| crystal | case | method | remark | result |
|---|---|---|---|---|
| an O vacancy with added 2 F near the interface of amorphous Al2O3 on amorphous InGaZnO4 | 1.5 Å into the amorphous InGaZnO4 from interface 1 | HISS | one site in one model; a nearby site is lower; a lower state of another sort isn't counted; a lower structure may be missing; not checked against measurements | passivation reaction energy (negative if exothermic) exchanging atoms with F2 molecules (Fermi level at mid-gap of amorphous InGaZnO4) -5.74 eV; passivation reaction energy (negative if exothermic) from 2 HF, releasing H2 (Fermi level at mid-gap of amorphous InGaZnO4) 0.34 eV |
| regular Si-Si bond with added 2 F near the interface of SiO2 on Si(001) | 0.2 angstroms inside the SiO2 (amorphous) from interface 2 | DFT (r2SCAN) | one site in one model; not checked against measurements | passivation reaction energy (negative if exothermic) exchanging atoms with F2 molecules (Fermi level at mid-gap of Si) -7.69 eV; passivation reaction energy (negative if exothermic) from 2 HF, releasing H2 (Fermi level at mid-gap of Si) -2.06 eV |
| As dangling bond (back-bonded to two Ga and one In) with added F near the Al2O3/In0.5Ga0.5As(110) interface | 1.0 Å into the In0.5Ga0.5As from interface 2, lower (110) face of In0.5Ga0.5As against Al2O3 | hybrid DFT (HSE06) | one site in one model; the site was built around H, so may be tight; a lower structure may be missing; the passivant also bonds to other atoms; not checked against measurements | passivation reaction energy (negative if exothermic) exchanging atoms with F2 molecules (Fermi level at mid-gap of In0.5Ga0.5As) -2.27 eV; passivation reaction energy (negative if exothermic) from HF, releasing 1/2 H2 (Fermi level at mid-gap of In0.5Ga0.5As) 0.64 eV |
| O vacancy with added 2 F near the interface of SiO2 on the polar faces of GaN | interface 1 between GaN (Ga face, (0001)) and amorphous SiO2, 0.7 Å into the SiO2 | hybrid DFT (HSE06) | one site in one model; not checked against measurements | passivation reaction energy (negative if exothermic) exchanging atoms with F2 molecules (Fermi level at mid-gap of GaN) -8.85 eV; passivation reaction energy (negative if exothermic) from 2 HF, releasing H2 (Fermi level at mid-gap of GaN) -3.04 eV |
| V_O + 2 F near the a-Al2O3/a-InGaZn4O7 interface | 2.2 angstroms inside the InGaZn4O7 (amorphous) from interface 1 | hybrid DFT (HSE06) | one site in one model; a lower structure may be missing; not checked against measurements | passivation reaction energy (negative if exothermic) exchanging atoms with F2 molecules (Fermi level at mid-gap of amorphous InGaZn4O7) -6.09 eV; passivation reaction energy (negative if exothermic) from 2 HF, releasing H2 (Fermi level at mid-gap of amorphous InGaZn4O7) -0.28 eV |
| undercoordinated Si site (three C neighbors, one dangling bond) to which F has been added near the boundary between SiO2 and the polar planes of 4H-SiC | 0.8 Å deep in 4H-SiC, interface 1, Si-face (0001) 4H-SiC/SiO2 | HISS | one site in one model; the site was built around H, so may be tight; a lower structure may be missing; not checked against measurements | passivation reaction energy (negative if exothermic) exchanging atoms with F2 molecules (Fermi level at mid-gap of 4H-SiC) -5.22 eV; passivation reaction energy (negative if exothermic) from HF, releasing 1/2 H2 (Fermi level at mid-gap of 4H-SiC) -2.18 eV |
| V_O + 2 F near the a-Al2O3/a-In3GaZn2O8 interface | 6.7 angstroms inside the In3GaZn2O8 (amorphous) from interface 2 | HISS | one site in one model; the defect moves or rebonds away from this site; a lower structure may be missing; not checked against measurements | passivation reaction energy (negative if exothermic) exchanging atoms with F2 molecules (Fermi level at mid-gap of amorphous In3GaZn2O8) -3.98 eV; passivation reaction energy (negative if exothermic) from 2 HF, releasing H2 (Fermi level at mid-gap of amorphous In3GaZn2O8) 2.10 eV |
| V_O–F complex near the a-SiO2/a-InGaZnO4 interface, model 2 | 6.4 angstroms inside the InGaZnO4 (amorphous) from interface 2 | HISS | one site in one model; includes a wider rearrangement of the stack; a lower structure may be missing; not checked against measurements | passivation reaction energy (negative if exothermic) exchanging atoms with F2 molecules (Fermi level at mid-gap of amorphous InGaZnO4) -2.52 eV; passivation reaction energy (negative if exothermic) from HF, releasing 1/2 H2 (Fermi level at mid-gap of amorphous InGaZnO4) 0.52 eV |
| an O vacancy with added 2 F near the interface of amorphous HfO2 on amorphous InGaZn4O7 | 0.6 Å into the amorphous InGaZn4O7 from interface 1 | hybrid DFT (HSE06) | one site in one model; a nearby site is lower; a lower state of another sort isn't counted; includes a wider rearrangement of the stack; a lower structure may be missing; not checked against measurements | passivation reaction energy (negative if exothermic) exchanging atoms with F2 molecules (Fermi level at mid-gap of amorphous InGaZn4O7) -5.01 eV; passivation reaction energy (negative if exothermic) from 2 HF, releasing H2 (Fermi level at mid-gap of amorphous InGaZn4O7) 0.80 eV |
| V_O + 2 F near the a-HfO2/a-InGa3Zn2O8 interface | 1.0 angstroms inside the HfO2 (amorphous) from interface 1 | hybrid DFT (HSE06) | one site in one model; includes a wider rearrangement of the stack; a lower structure may be missing; not checked against measurements | passivation reaction energy (negative if exothermic) exchanging atoms with F2 molecules (Fermi level at mid-gap of amorphous InGa3Zn2O8) -5.08 eV; passivation reaction energy (negative if exothermic) from 2 HF, releasing H2 (Fermi level at mid-gap of amorphous InGa3Zn2O8) 0.73 eV |
| an O vacancy with added 2 F near the interface of amorphous HfO2 on amorphous In3GaZn2O8 | 0.5 Å into the amorphous In3GaZn2O8 from interface 1 | DFT (r2SCAN) | one site in one model; a lower structure may be missing; not checked against measurements | passivation reaction energy (negative if exothermic) exchanging atoms with F2 molecules (Fermi level at mid-gap of amorphous In3GaZn2O8) -7.86 eV; passivation reaction energy (negative if exothermic) from 2 HF, releasing H2 (Fermi level at mid-gap of amorphous In3GaZn2O8) -2.23 eV |
| O vacancy with added F near the interface of amorphous Al2O3 on β-Ga2O3(-201) | 1.1 Å into the β-Ga2O3 from interface 1 | hybrid DFT (HSE06) | one site in one model; not checked against measurements | passivation reaction energy (negative if exothermic) exchanging atoms with F2 molecules (Fermi level at mid-gap of β-Ga2O3) -4.64 eV; passivation reaction energy (negative if exothermic) from HF, releasing 1/2 H2 (Fermi level at mid-gap of β-Ga2O3) -1.74 eV |